DFT results

Q: What does r²SCAN+U give for EuCu(SeO$_3$)$_2$ (C2/c, monoclinic)?
A: The Eu local moment is 6.40 μ_B and the Cu local moment is -0.39 μ_B.

Task: estimate the r2SCAN result for CaEu(OH)$_2$Br$_2$ (P3m1, trigonal).
Answer: Eu local moment 6.71 μ_B

Task: estimate the r2SCAN result for europium hafnium fluoride (EuHfF$_7$) (P2$_1$, monoclinic).
Answer: Eu local moment 5.86 μ_B

Q: What does r²SCAN+rVV10 give for francium sodium americium iodide (Fr$_2$NaAmI$_6$) (Fm$\bar{3}$m, cubic)?
A: The Am local moment is 6.00 μ_B and the I local moment is -0.03 μ_B.

Q: What does r²SCAN+rVV10 give for HgV4Te8 (F-43m)?
A: The V local moment is 1.79 μ_B.

Q: What does r²SCAN+U give for K$_2$Fe(SO$_4$)$_2$·6H$_2$O (P2$_1$/c, monoclinic)?
A: The Fe local moment is 3.47 μ_B.

Task: estimate the r2SCAN result for Y$_3$Fe$_8$Ni intermetallic (R$\bar{3}$m, rhombohedral).
Answer: Ni local moment 0.65 μ_B

Task: estimate the r2SCAN result for lanthanum cobalt copper germanide (LaCoCuGe$_2$) (I$\bar{4}$m2, tetragonal).
Answer: Co local moment 1.66 μ_B and Cu local moment 0.06 μ_B

Q: What does r²SCAN+U give for Rb3CuF5 (P4/mbm)?
A: The Cu local moment is 0.75 μ_B.

Q: What does r²SCAN+rVV10 give for mercury rhenium fluoride (HgReF$_6$) (P$\bar{1}$, triclinic)?
A: The Hg local moment is -0.22 μ_B and the Re local moment is 0.70 μ_B.

Q: What does r²SCAN+U give for Li4FePdO6 (C2)?
A: The Fe local moment is 3.40 μ_B.

Task: estimate the r2SCAN result for scandium titanium germanide (ScTi$_6$Ge$_4$) (R$\bar{3}$m, rhombohedral).
Answer: Ti local moment 0.76 μ_B

Task: estimate the r²SCAN+U+rVV10 result for rubidium copper vanadium chloride (Rb$_3$Cu$_2$VCl$_9$) (P$\bar{3}$m1, trigonal).
Answer: Cu local moment 0.33 μ_B and V local moment 1.78 μ_B

Q: What does r2SCAN give for Nb$_5$Cr$_4$Fe intermetallic (P4/mmm, tetragonal)?
A: The Fe local moment is -1.52 μ_B.

Task: estimate the r²SCAN+U result for rruffite (Ca$_2$Cu(AsO$_4$)$_2$·2H$_2$O).
Answer: Cu local moment 0.75 μ_B

Q: What does r²SCAN+rVV10 give for Cs3Pb2US6 (C2/m)?
A: The U local moment is 1.21 μ_B.